{"formula": "solid Mn(C11H21Si2)2 (C11H21Si2 has SMILES C[Si](C)(C)c1cc[c-]([Si](C)(C)C)c1)", "case": "molecular solid, P21/c, 4 f.u. per primitive cell", "xc": "rev-vdW-DF2", "d_avg(Mn–C) [angstrom]": 2.373, "smallest intermolecular H–H separation [angstrom]": 2.11, "shortest intermolecular C···H distance [angstrom]": 2.73, "smallest intermolecular C–C separation [angstrom]": 3.62}